Computed values

[DFT-LDA] CoNiB2 (Amm2, #38) (remark: doubtful: it includes the strain energy of another functional's geometry): formation enthalpy = -0.35 eV per atom